{"compound": "scheelite-type CaMoO4", "space_group": "I41/a", "system": "(001) surface, on: anion", "method": "r2SCAN+U", "anion-site hydrogen adsorption energy ΔE_ads [eV]": 0.15}
{"compound": "CuNbO4", "space_group": "P2/c", "system": "(100) surface, on: anion", "method": "r2SCAN meta-GGA", "anion-site hydrogen adsorption energy ΔE_ads [eV]": -1.93}
{"compound": "(210) MgNi₂O₄ surface", "space_group": "Pmma", "system": "on: anion", "method": "r2SCAN+U", "anion-site hydrogen adsorption energy ΔE_ads [eV]": -2.03}
{"compound": "(111) Ca₂SnO₄ surface", "space_group": "Pbam", "method": "r2SCAN meta-GGA", "anion-site hydrogen adsorption energy ΔE_ads [eV]": -0.11}
{"compound": "(001) HgMn₆O₁₃ surface", "space_group": "P-1", "system": "on: anion", "method": "r2SCAN+U", "anion-site hydrogen adsorption energy ΔE_ads [eV]": -0.94}
{"compound": "(001) CrTi₂₃O₄₈ surface", "space_group": "P1", "method": "r2SCAN+U", "anion-site hydrogen adsorption energy ΔE_ads [eV]": -1.17}
{"compound": "(100) Lu₆FeV₅O₂₄ surface", "space_group": "I-4m2", "system": "on: anion", "method": "r2SCAN+U", "anion-site hydrogen adsorption energy ΔE_ads [eV]": -2.19}
{"compound": "(100) PbTa₇O₁₉ surface", "space_group": "C2", "system": "on: anion", "method": "r2SCAN meta-GGA", "anion-site hydrogen adsorption energy ΔE_ads [eV]": -2.63}
{"compound": "(100) CaMnGeO₅ surface", "space_group": "C2/c", "system": "on: anion", "method": "r2SCAN+U", "anion-site hydrogen adsorption energy ΔE_ads [eV]": -2.11}
{"compound": "(100) NiAl₃Si₂O₁₀ surface", "space_group": "P-1", "method": "r2SCAN meta-GGA", "anion-site hydrogen adsorption energy ΔE_ads [eV]": -1.76}
{"compound": "(010) CoSc₉Al₂Ta₃Nb₉O₄₈ surface", "space_group": "P1", "system": "on: anion", "method": "r2SCAN meta-GGA", "anion-site hydrogen adsorption energy ΔE_ads [eV]": -1.52}
{"compound": "(10-10) 2H-BaMnO₃ surface", "space_group": "P6₃/mmc", "system": "on: anion", "method": "r2SCAN+U", "anion-site hydrogen adsorption energy ΔE_ads [eV]": -0.33}
{"compound": "K2FeGeSi2O9", "space_group": "P-1", "system": "(-112) surface", "method": "r2SCAN+U", "anion-site hydrogen adsorption energy ΔE_ads [eV]": -2.92}
{"compound": "(011) Na₂BiSbO₆ surface", "space_group": "Pnn2", "method": "r2SCAN meta-GGA", "anion-site hydrogen adsorption energy ΔE_ads [eV]": -2.19}
{"compound": "(031) Th₂CmO₆ surface", "space_group": "Immm", "system": "on: anion", "method": "r2SCAN meta-GGA", "anion-site hydrogen adsorption energy ΔE_ads [eV]": -2.15}
{"compound": "(001) double perovskite Sr₂InSbO₆ surface", "system": "on: anion", "method": "r2SCAN meta-GGA", "anion-site hydrogen adsorption energy ΔE_ads [eV]": -0.74}
{"compound": "(001) Na₂USiO₆ surface", "space_group": "P2₁/m", "system": "on: anion", "method": "r2SCAN meta-GGA", "anion-site hydrogen adsorption energy ΔE_ads [eV]": -0.22}
{"compound": "(11-1) Sr₃MoO₆ surface", "space_group": "P1", "system": "on: anion", "method": "r2SCAN meta-GGA", "anion-site hydrogen adsorption energy ΔE_ads [eV]": -1.37}
{"compound": "(001) Ga₂Mo₃O₁₂ surface", "space_group": "P2₁/c", "system": "on: anion", "method": "r2SCAN+U", "anion-site hydrogen adsorption energy ΔE_ads [eV]": 0.22}
{"compound": "BiMg2AlMo6O24", "space_group": "Pc", "system": "(110) surface", "method": "r2SCAN meta-GGA", "anion-site hydrogen adsorption energy ΔE_ads [eV]": -2.71}
{"compound": "(111) GaTi₃O₈ surface", "space_group": "P-1", "system": "on: anion", "method": "r2SCAN+U", "anion-site hydrogen adsorption energy ΔE_ads [eV]": -1.39}
{"compound": "(10-2) Ti₂₁W₂O₄₈ surface", "space_group": "P2/m", "system": "on: anion", "method": "r2SCAN+U", "anion-site hydrogen adsorption energy ΔE_ads [eV]": -0.72}
{"compound": "(10-1) Al₃UMo₄O₂₀ surface", "space_group": "P-1", "system": "on: anion", "method": "r2SCAN+U", "anion-site hydrogen adsorption energy ΔE_ads [eV]": -2.92}
{"compound": "(110) Cr₂MoO₆ surface", "space_group": "P4₂/mnm", "system": "on: anion, u: Cr 0", "method": "r2SCAN+U with 0 eV on Cr", "anion-site hydrogen adsorption energy ΔE_ads [eV]": -1.90}